| Formula | Case | Theory | Remark | Result |
|---|---|---|---|---|
| α-cristobalite SiO2(101) with 4.9 single silanols per nm² | band of the symmetric C-H stretch of CH3 bonded to Si (3 modes per cell) at the reacting site before the step O-SiMe3* + AlMe2(OiPr) → O-AlMe(OiPr)* + SiMe4 (earlier: SiMe3(NMe2) binds at O-H and loses NMe2 as HNMe2), 1.6 nm² cell | r2SCAN+rVV10 | - | mean bond length ⟨r⟩ of the stretching bonds 1.095 angstrom; Cartesian harmonic force constant k coupling the two atoms along their bond 30.0 eV/Å² |
| a-HfO2 (6.7 OH/nm²) | band of the O-H stretch of hydrogen-bonded OH bonded to two Hf (the higher in wavenumber of 2 such; one mode per cell) at the reacting site after the step O-H* + O-HfCl3* → (O)2HfCl2* + HCl (earlier: HfCl4 binds at O-H and loses Cl as HCl), 1.2 nm² cell | PBEsol | one small patch, and a learned potential made the glass; the product may have lower forms | mean bond length ⟨r⟩ of the stretching bonds 0.987 angstrom |
| Ru(0001), with a quarter layer of O in hcp hollows (2×2) | band of the Mo-Cl stretch of Cl bonded to Mo and Ru (one mode per cell) at the reacting site after the step MoO2Cl2 → MoO2Cl* + Cl*, 1.0 nm² cell | PBEsol | the product may have lower forms | mean bond length ⟨r⟩ of the stretching bonds 2.365 angstrom |
| otherwise H-covered Si(001)-2×1 | band of the antisymmetric Ge-H stretch of GeH3 bonded to Ge (2 modes per cell) at the reacting site after the step Ge2H6(g) → Ge2H5* + H* (at the two atoms of one dimer (bare Si and bare Ge)), 2.4 nm² cell | r2SCAN+rVV10 | the product may have lower forms | mean bond length ⟨r⟩ of the stretching bonds 1.529 angstrom; Cartesian harmonic force constant k coupling the two atoms along their bond 15.8 eV/Å² |
| β-Si3N4(0001) with 6.0 NH2 and 6.0 NH per nm² | band of the antisymmetric C-H stretch of CH3 bonded to N (the higher in wavenumber of 2 such; one mode per cell) at the reacting site before the step N-Hf(NH2)(NEtMe)2* + NH3 → N-Hf(NH2)2(NEtMe)* + HNEtMe (earlier: Hf(NEtMe)4 binds at N-H and loses NEtMe as HNEtMe, then NH3 replaces the grafted group's NEtMe with NH2, releasing HNEtMe), 1.5 nm² cell | rev-vdW-DF2 | - | mean bond length ⟨r⟩ of the stretching bonds 1.103 angstrom |
| a-InGaZnO4 (6.9 OH/nm²) | band of the C-C stretch of CH3 bonded to C (mixed with the twist of SiH2 bonded to N and O; Si-N stretch of NH bonded to C and Si; the 3rd highest in wavenumber of 4 such; one mode per cell) at the reacting site before the step O-SiH2(NHtBu)* + H2O → O-SiH2(OH)* + tBuNH2 (earlier: SiH2(NHtBu)2 binds at O-H and loses NHtBu as tBuNH2), 1.2 nm² cell | PBEsol | one small patch, and a learned potential made the glass | mean bond length ⟨r⟩ of the stretching bonds 1.529 angstrom |
| clean (110) surface of molybdenum | band of the symmetric C-H stretch of CH3 bonded to Si (one mode per cell) at the reacting site after the step SiMe3(NMe2) → SiMe3* + NMe2*, 1.1 nm² cell | rev-vdW-DF2 | the product may have lower forms | mean bond length ⟨r⟩ of the stretching bonds 1.104 angstrom |
| bare anatase TiO2(101) surface | band of the Ti-O stretch of O bonded to Hf and two Ti (mixed with the symmetric Hf-O stretch of O bonded to Hf and two Ti; one mode per cell) at the reacting site after the step HfCl4 → HfCl3* + Cl*, 1.2 nm² cell | r2SCAN+rVV10 | the product may have lower forms | mean bond length ⟨r⟩ of the stretching bonds 1.899 angstrom; Cartesian harmonic force constant k coupling the two atoms along their bond 7.0 eV/Å²; relative weight of the specified vibration in the band 42 % |